Relaxed structures from a DFT study of the reaction O-H* + O-Si(OH)3* → (O)2Si(OH)2* + H2O (condensation; following O-H* + SiCl4 → O-SiCl3* + HCl and then O-SiCl3* + H2O → O-SiCl2(OH)* + HCl and then O-SiCl2(OH)* + H2O → O-SiCl(OH)2* + HCl and then O-SiCl(OH)2* + H2O → O-Si(OH)3* + HCl; the grafted Si is bonded to one O of the surface) on hydroxylated α-Al2O3(0001), with 15.3 bridging OH per nm²

They can include metastable forms, forms that only their symmetry keeps from distorting, and reference structures, such as a clean host or a free molecule. Many lattices were held, and may come from another functional. Learned potentials proposed many of the starting structures, and made any amorphous part.

A slab (49 Al, 21 H, 86 O and 1 Si atoms), relaxed in r2SCAN+rVV10 with the first 35 atoms held:
157
Lattice="12.5758 0 0 -6.2879 10.891 0 0 0 22.5" pbc="T T F"
Al 0.001 0 6
Al 8.085 1.556 6
Al 3.594 3.112 6
Al -0.897 4.668 6
Al 7.187 6.224 6
Al 2.696 7.78 6
Al -1.796 9.335 6
O 11.002 0.59 6.137
O 1.299 1.069 6.137
O 3.871 1.453 6.137
O 6.511 2.146 6.137
O 9.383 2.625 6.137
O -0.621 3.009 6.137
O 2.019 3.702 6.137
O 4.892 4.181 6.137
O 7.464 4.565 6.137
O -2.472 5.258 6.137
O 0.401 5.737 6.137
O 2.972 6.121 6.137
O 5.612 6.814 6.137
O -4.091 7.293 6.137
O -1.519 7.677 6.137
O 1.121 8.369 6.137
O 3.994 8.848 6.137
O 6.565 9.233 6.137
O -3.37 9.925 6.137
O -0.498 10.404 6.137
O 2.074 10.788 6.137
Al 5.39 1.038 7.002
Al 0.899 2.594 7.002
Al 8.984 4.149 7.002
Al 4.492 5.705 7.002
Al 0.001 7.261 7.002
Al -4.49 8.817 7.002
Al 3.594 10.373 7.002
Al 2.695 0.518 7.277
Al 10.779 2.074 7.28
Al 6.291 3.63 7.276
Al 1.797 5.189 7.279
Al -2.695 6.743 7.278
Al 5.389 8.299 7.281
Al 0.9 9.854 7.28
O 4.277 0.066 8.277
O 6.789 0.557 8.278
O 9.6 0.932 8.279
O -0.216 1.626 8.284
O 2.296 2.114 8.273
O 5.11 2.484 8.271
O 7.873 3.177 8.28
O 10.385 3.668 8.279
O 0.615 4.044 8.28
O 3.376 4.733 8.278
O 5.89 5.227 8.271
O 8.702 5.599 8.275
O -1.112 6.291 8.278
O 1.4 6.785 8.281
O 4.206 7.154 8.281
O 6.968 7.847 8.276
O -3.097 8.339 8.272
O -0.282 8.712 8.278
O 2.478 9.402 8.284
O 4.989 9.895 8.28
O -4.778 10.269 8.276
Al 3.6 3.106 9.134
Al 7.186 6.223 9.144
Al -1.8 9.334 9.146
Al 12.573 0 9.155
Al 8.091 1.553 9.154
Al -0.898 4.668 9.151
Al 2.698 7.786 9.17
Al 5.395 1.031 9.606
Al 0.894 2.587 9.605
Al 8.984 4.147 9.608
Al 4.494 5.705 9.6
Al -0.002 7.27 9.601
Al -4.503 8.826 9.603
Al 3.593 10.371 9.618
O 3.867 1.671 10.45
O 4.716 4.061 10.437
O 8.284 7.189 10.446
O -1.533 7.905 10.445
O 8.364 0.121 10.466
O 11.186 0.488 10.471
O 1.11 0.961 10.461
O 6.704 2.029 10.459
O 9.205 2.524 10.472
O -0.598 3.246 10.49
O 2.199 3.582 10.459
O 7.463 4.79 10.454
O -2.282 5.143 10.459
O 0.222 5.635 10.46
O 2.968 6.343 10.462
O 5.793 6.699 10.459
O 1.303 8.244 10.481
O 3.797 8.738 10.473
O 6.556 9.459 10.461
O -3.19 9.819 10.455
O -0.683 10.294 10.466
Al 1.817 5.178 11.324
Al -2.726 6.745 11.347
Al 2.688 0.516 11.387
Al 10.789 2.09 11.408
Al 6.3 3.624 11.373
Al 5.379 8.299 11.393
Al 0.905 9.847 11.39
Al 12.546 0.021 11.726
Al 8.07 1.57 11.726
Al 3.597 3.104 11.688
Al -0.884 4.704 11.726
Al 7.15 6.243 11.711
Al -1.826 9.364 11.712
Al 2.651 7.765 11.778
O 5.128 2.637 12.543
O 3.236 4.649 12.534
H 3.97 5.292 12.534
O -1.342 6.284 12.548
H -0.673 6.996 12.479
O 6.937 0.434 12.602
H 4.814 0.605 12.647
O 9.613 1.123 12.576
O -0.414 1.548 12.632
O 2.433 2.024 12.583
O 7.661 3.097 12.62
O -2.002 3.589 12.63
O 6.034 5.102 12.593
O 8.696 5.772 12.551
O 4.227 7.313 12.551
O 6.76 7.765 12.615
O -2.98 8.242 12.569
H 7.515 8.38 12.632
O -0.287 8.85 12.55
O 2.258 9.31 12.634
O 5.128 9.782 12.601
O -4.773 10.446 12.564
O -2.228 10.88 12.618
H 0.361 2.133 12.688
H 8.414 3.714 12.653
O 0.629 4.42 12.741
O 1.598 6.623 12.7
H 3.026 9.908 12.663
H 7.3 0.15 13.446
H 6.417 4.82 13.429
H -2.663 8.004 13.444
H 9.772 1.365 13.489
H 2.758 1.772 13.451
H 5.317 2.849 13.457
H -1.592 3.312 13.456
H 8.838 6.045 13.459
H 4.375 7.449 13.487
H -0.085 9.001 13.476
H 5.479 9.5 13.45
H -4.603 10.674 13.478
Si 1.115 5.558 13.853
H -0.879 6.206 14.299
H 2.969 4.717 14.414
O -0.076 6.083 14.832
O 2.233 5.074 14.931

A slab (49 Al, 21 H, 86 O and 1 Si atoms), relaxed in r2SCAN+rVV10 with the first 35 atoms held:
157
Lattice="12.5758 0 0 -6.2879 10.891 0 0 0 22.5" pbc="T T F"
Al 0.001 0 6
Al 8.085 1.556 6
Al 3.594 3.112 6
Al -0.897 4.668 6
Al 7.187 6.224 6
Al 2.696 7.78 6
Al -1.796 9.335 6
O 11.002 0.59 6.137
O 1.299 1.069 6.137
O 3.871 1.453 6.137
O 6.511 2.146 6.137
O 9.383 2.625 6.137
O -0.621 3.009 6.137
O 2.019 3.702 6.137
O 4.892 4.181 6.137
O 7.464 4.565 6.137
O -2.472 5.258 6.137
O 0.401 5.737 6.137
O 2.972 6.121 6.137
O 5.612 6.814 6.137
O -4.091 7.293 6.137
O -1.519 7.677 6.137
O 1.121 8.369 6.137
O 3.994 8.848 6.137
O 6.565 9.233 6.137
O -3.37 9.925 6.137
O -0.498 10.404 6.137
O 2.074 10.788 6.137
Al 5.39 1.038 7.002
Al 0.899 2.594 7.002
Al 8.984 4.149 7.002
Al 4.492 5.705 7.002
Al 0.001 7.261 7.002
Al -4.49 8.817 7.002
Al 3.594 10.373 7.002
Al 2.697 0.519 7.281
Al 10.781 2.074 7.277
Al 6.288 3.631 7.279
Al 1.798 5.187 7.279
Al -2.694 6.743 7.277
Al 5.391 8.299 7.279
Al 0.897 9.855 7.277
O 4.279 0.065 8.285
O 6.787 0.559 8.279
O 9.602 0.934 8.275
O -0.212 1.622 8.28
O 2.299 2.117 8.279
O 5.107 2.489 8.277
O 7.869 3.178 8.28
O 10.381 3.668 8.272
O 0.616 4.043 8.275
O 3.374 4.737 8.286
O 5.886 5.226 8.275
O 8.697 5.599 8.275
O -1.114 6.29 8.275
O 1.398 6.782 8.276
O 4.203 7.151 8.281
O 6.97 7.846 8.278
O -3.094 8.336 8.277
O -0.285 8.711 8.277
O 2.482 9.407 8.272
O 4.996 9.897 8.274
O -4.769 10.267 8.277
Al 0.01 -0.001 9.15
Al -0.898 4.667 9.134
Al 7.183 6.222 9.144
Al 2.69 7.788 9.139
Al 8.087 1.555 9.151
Al 3.597 3.11 9.158
Al -1.798 9.329 9.16
Al 5.388 1.036 9.613
Al 0.906 2.591 9.61
Al 8.975 4.146 9.604
Al 4.477 5.706 9.612
Al -0.001 7.263 9.61
Al -4.484 8.82 9.608
Al 3.601 10.376 9.598
O 8.368 0.134 10.445
O 1.315 8.277 10.441
O 3.825 8.735 10.438
O 11.194 0.476 10.464
O 1.124 0.959 10.464
O 3.873 1.68 10.464
O 6.695 2.037 10.466
O 9.198 2.522 10.466
O -0.618 3.227 10.459
O 2.193 3.597 10.475
O 4.699 4.08 10.464
O 7.46 4.788 10.464
O -2.296 5.137 10.451
O 0.209 5.63 10.456
O 2.945 6.349 10.484
O 5.794 6.701 10.457
O 8.296 7.186 10.461
O -1.522 7.89 10.46
O 6.573 9.458 10.457
O -3.17 9.8 10.47
O -0.675 10.282 10.473
Al 2.723 0.503 11.391
Al 10.783 2.065 11.382
Al 6.28 3.628 11.39
Al 1.772 5.207 11.419
Al -2.707 6.736 11.37
Al 5.402 8.302 11.38
Al 0.917 9.87 11.358
Al -0.002 0.022 11.717
Al 8.062 1.58 11.726
Al 3.555 3.153 11.727
Al -0.914 4.657 11.681
Al 7.151 6.239 11.706
Al 2.705 7.793 11.693
Al -1.76 9.322 11.746
O -1.316 6.195 12.519
O 4.228 7.324 12.542
O 2.356 9.378 12.525
H 3.102 10.007 12.524
O 6.92 0.435 12.561
O 9.609 1.098 12.558
O -0.412 1.54 12.623
O 2.451 1.992 12.605
O 5.097 2.674 12.573
O 7.654 3.095 12.632
O -2.028 3.544 12.614
O 0.613 4.273 12.597
O 3.134 4.684 12.612
O 6.034 5.113 12.605
O 8.679 5.79 12.602
O 6.771 7.768 12.615
O -2.91 8.213 12.625
H 7.518 8.393 12.629
O -0.208 8.859 12.637
O 5.15 9.784 12.593
O -4.754 10.426 12.565
O -2.195 10.855 12.619
H 4.847 0.579 12.651
H 0.352 2.144 12.657
H 8.405 3.712 12.675
H 3.868 5.317 12.674
O 1.493 6.823 12.692
H 2.839 1.727 13.444
H -1.592 3.229 13.412
H 6.436 4.831 13.431
H -1.544 6.086 13.447
H 5.515 9.49 13.432
H 7.112 0.131 13.451
H 9.768 1.343 13.471
H 5.259 2.942 13.478
H 0.793 4.632 13.47
H 8.703 6.218 13.462
H 4.36 7.485 13.476
H -2.545 8.024 13.496
H -4.585 10.681 13.473
Si 0.508 7.756 13.605
H 2.057 9.053 14.34
O -0.531 6.99 14.672
O 1.386 8.517 14.787
H -0.267 7.237 15.565

A slab (49 Al, 21 H, 86 O and 1 Si atoms), relaxed in r2SCAN+rVV10 with the first 35 atoms held:
157
Lattice="12.5758 0 0 -6.2879 10.891 0 0 0 22.5" pbc="T T F"
Al 0.001 0 6
Al 8.085 1.556 6
Al 3.594 3.112 6
Al -0.897 4.668 6
Al 7.187 6.224 6
Al 2.696 7.78 6
Al -1.796 9.335 6
O 11.002 0.59 6.137
O 1.299 1.069 6.137
O 3.871 1.453 6.137
O 6.511 2.146 6.137
O 9.383 2.625 6.137
O -0.621 3.009 6.137
O 2.019 3.702 6.137
O 4.892 4.181 6.137
O 7.464 4.565 6.137
O -2.472 5.258 6.137
O 0.401 5.737 6.137
O 2.972 6.121 6.137
O 5.612 6.814 6.137
O -4.091 7.293 6.137
O -1.519 7.677 6.137
O 1.121 8.369 6.137
O 3.994 8.848 6.137
O 6.565 9.233 6.137
O -3.37 9.925 6.137
O -0.498 10.404 6.137
O 2.074 10.788 6.137
Al 5.39 1.038 7.002
Al 0.899 2.594 7.002
Al 8.984 4.149 7.002
Al 4.492 5.705 7.002
Al 0.001 7.261 7.002
Al -4.49 8.817 7.002
Al 3.594 10.373 7.002
Al 2.695 0.519 7.277
Al 10.78 2.073 7.279
Al 6.289 3.632 7.28
Al 1.799 5.187 7.278
Al -2.694 6.742 7.279
Al 5.39 8.297 7.282
Al 0.899 9.855 7.277
O 4.274 0.068 8.273
O 6.789 0.563 8.273
O 9.601 0.934 8.275
O -0.214 1.617 8.275
O 2.297 2.112 8.273
O 5.106 2.49 8.277
O 7.87 3.182 8.279
O 10.378 3.678 8.278
O 0.619 4.04 8.271
O 3.377 4.737 8.283
O 5.889 5.227 8.278
O 8.703 5.602 8.286
O -1.115 6.287 8.277
O 1.398 6.781 8.278
O 4.204 7.152 8.288
O 6.971 7.843 8.283
O -3.093 8.336 8.276
O -0.285 8.709 8.272
O 2.48 9.404 8.276
O 4.991 9.89 8.276
O -4.774 10.263 8.278
Al 8.089 1.56 9.147
Al -0.887 4.663 9.137
Al -1.794 9.337 9.137
Al 6.289 10.884 9.149
Al 3.593 3.11 9.151
Al 7.184 6.22 9.155
Al 2.691 7.784 9.16
Al 5.389 1.046 9.603
Al 0.897 2.585 9.603
Al 8.985 4.157 9.612
Al 4.48 5.708 9.617
Al -0.001 7.256 9.605
Al -4.495 8.814 9.61
Al 3.592 10.366 9.605
O 8.364 0.13 10.448
O -0.644 3.217 10.427
O 2.212 3.581 10.448
O 0.21 5.618 10.448
O 1.302 8.267 10.444
O -0.685 10.302 10.438
O 11.188 0.467 10.459
O 1.114 0.957 10.462
O 3.873 1.677 10.459
O 6.696 2.04 10.464
O 9.197 2.524 10.461
O 4.706 4.079 10.467
O 7.47 4.795 10.468
O -2.28 5.161 10.495
O 2.945 6.342 10.491
O 5.796 6.697 10.472
O 8.307 7.192 10.477
O -1.518 7.889 10.461
O 3.797 8.735 10.465
O 6.56 9.448 10.462
O -3.183 9.808 10.461
Al 2.703 0.516 11.382
Al 10.779 2.055 11.378
Al 6.291 3.637 11.39
Al 1.787 5.163 11.386
Al -2.677 6.751 11.402
Al 5.373 8.286 11.393
Al 0.91 9.867 11.351
Al 12.557 0.005 11.715
Al 8.062 1.581 11.717
Al 3.572 3.138 11.72
Al -0.921 4.647 11.691
Al 7.179 6.249 11.726
Al 2.633 7.784 11.744
Al -1.808 9.355 11.69
O 0.63 4.138 12.47
O -0.249 8.894 12.514
O 6.935 0.444 12.592
H 4.834 0.593 12.637
O 9.601 1.091 12.554
O -0.423 1.527 12.613
O 2.461 1.988 12.607
H 0.326 2.151 12.622
O 5.114 2.668 12.568
O 7.666 3.099 12.627
O -2.043 3.538 12.599
O 3.139 4.657 12.62
O 6.059 5.116 12.615
O 8.737 5.788 12.581
O 1.454 6.713 12.648
O 4.185 7.312 12.565
O 6.757 7.764 12.631
O -2.878 8.202 12.622
O 2.266 9.329 12.609
O 5.135 9.771 12.602
H 3.035 9.926 12.631
O -4.761 10.421 12.562
O -2.206 10.866 12.613
H 8.428 3.705 12.653
H 3.863 5.306 12.668
O -1.18 6.168 12.71
H 7.49 8.404 12.65
H 7.333 0.141 13.414
H 2.868 1.701 13.429
H -1.655 3.275 13.439
H 0.738 4.293 13.419
H 6.458 4.821 13.438
H -0.176 9.233 13.412
H 5.511 9.486 13.44
H 9.777 1.342 13.462
H 5.281 2.922 13.476
H 8.868 6.077 13.485
H 4.33 7.534 13.485
H -2.48 8.009 13.478
H -4.602 10.694 13.466
Si 0.108 6.691 13.556
O 0.475 5.489 14.71
O -0.304 7.858 14.682
H 1.429 5.442 14.844
H -0.204 7.479 15.561

A slab (49 Al, 21 H, 86 O and 1 Si atoms), relaxed in r2SCAN+rVV10 with the first 35 atoms held:
157
Lattice="12.5758 0 0 -6.2879 10.891 0 0 0 22.5" pbc="T T F"
Al 0.001 0 6
Al 8.085 1.556 6
Al 3.594 3.112 6
Al -0.897 4.668 6
Al 7.187 6.224 6
Al 2.696 7.78 6
Al -1.796 9.335 6
O 11.002 0.59 6.137
O 1.299 1.069 6.137
O 3.871 1.453 6.137
O 6.511 2.146 6.137
O 9.383 2.625 6.137
O -0.621 3.009 6.137
O 2.019 3.702 6.137
O 4.892 4.181 6.137
O 7.464 4.565 6.137
O -2.472 5.258 6.137
O 0.401 5.737 6.137
O 2.972 6.121 6.137
O 5.612 6.814 6.137
O -4.091 7.293 6.137
O -1.519 7.677 6.137
O 1.121 8.369 6.137
O 3.994 8.848 6.137
O 6.565 9.233 6.137
O -3.37 9.925 6.137
O -0.498 10.404 6.137
O 2.074 10.788 6.137
Al 5.39 1.038 7.002
Al 0.899 2.594 7.002
Al 8.984 4.149 7.002
Al 4.492 5.705 7.002
Al 0.001 7.261 7.002
Al -4.49 8.817 7.002
Al 3.594 10.373 7.002
Al 2.696 0.519 7.28
Al 10.778 2.073 7.277
Al 6.289 3.631 7.28
Al 1.799 5.187 7.278
Al -2.696 6.742 7.277
Al 5.392 8.298 7.28
Al 0.9 9.856 7.278
O 4.278 0.069 8.283
O 6.788 0.558 8.277
O 9.598 0.929 8.275
O -0.213 1.621 8.275
O 2.298 2.119 8.285
O 5.108 2.489 8.281
O 7.868 3.176 8.276
O 10.377 3.67 8.267
O 0.619 4.046 8.281
O 3.375 4.732 8.287
O 5.886 5.223 8.276
O 8.698 5.599 8.273
O -1.114 6.291 8.274
O 1.399 6.783 8.28
O 4.202 7.151 8.28
O 6.974 7.848 8.273
O -3.09 8.341 8.275
O -0.279 8.711 8.282
O 2.475 9.399 8.28
O 4.991 9.893 8.274
O -4.77 10.27 8.275
Al -0.908 4.664 9.134
Al -6.284 10.888 9.146
Al 8.085 1.554 9.151
Al 3.603 3.107 9.161
Al 7.187 6.223 9.153
Al 2.696 7.781 9.154
Al -1.795 9.338 9.153
Al 5.394 1.037 9.615
Al 0.892 2.589 9.604
Al 8.97 4.147 9.606
Al 4.494 5.703 9.61
Al -0.008 7.272 9.6
Al -4.485 8.817 9.604
Al 3.591 10.372 9.607
O -0.636 3.233 10.434
O -2.292 5.149 10.449
O 0.203 5.646 10.449
O 5.805 6.713 10.435
O 6.574 9.468 10.445
O 8.361 0.115 10.459
O 11.191 0.476 10.459
O 1.117 0.97 10.465
O 3.877 1.681 10.475
O 6.693 2.034 10.467
O 9.197 2.514 10.45
O 2.21 3.586 10.486
O 4.685 4.081 10.485
O 7.461 4.787 10.454
O 2.959 6.322 10.481
O 8.303 7.187 10.454
O -1.522 7.902 10.459
O 1.31 8.229 10.492
O 3.805 8.734 10.451
O -3.178 9.815 10.465
O -0.675 10.292 10.468
Al 1.752 5.167 11.305
Al 2.704 0.516 11.384
Al 10.775 2.07 11.375
Al 6.294 3.639 11.414
Al -2.701 6.745 11.384
Al 5.415 8.309 11.353
Al 0.915 9.843 11.393
Al -0.017 0.027 11.717
Al 8.061 1.577 11.717
Al -0.953 4.686 11.694
Al 7.17 6.232 11.727
Al 2.697 7.779 11.736
Al -1.805 9.351 11.723
Al 3.587 3.133 11.752
O 0.591 4.213 12.495
O 8.717 5.762 12.54
O 4.283 7.328 12.511
O 6.943 0.427 12.6
O 9.606 1.094 12.555
O -0.422 1.551 12.616
O 2.467 1.987 12.632
H 0.327 2.172 12.623
O 5.119 2.674 12.605
O 7.66 3.089 12.609
O 10.52 3.551 12.592
O 6.062 5.107 12.601
H 5.17 5.48 12.631
O -1.324 6.206 12.611
O 6.78 7.778 12.595
O -2.941 8.226 12.6
H 7.546 8.377 12.622
O -0.261 8.847 12.565
O 2.285 9.3 12.627
O 5.148 9.782 12.589
O -4.761 10.44 12.556
O -2.205 10.872 12.629
H 4.84 0.595 12.66
H 8.388 3.729 12.673
H -0.594 6.846 12.653
H 3.042 9.913 12.657
O 3.199 4.613 12.751
O 1.736 6.587 12.783
H 7.323 0.168 13.444
H 2.92 1.654 13.413
H 5.348 3.085 13.443
H -1.663 3.276 13.425
H 0.644 4.402 13.443
H 4.453 7.519 13.438
H -2.582 7.93 13.44
H 5.533 9.469 13.413
H 9.768 1.362 13.46
H 8.842 5.939 13.473
H -0.089 9.098 13.474
H -4.6 10.688 13.467
Si 2.591 5.656 13.807
O 3.679 6.37 14.814
O 1.514 4.965 14.881
H 1.823 4.153 15.294
H 3.37 6.42 15.722
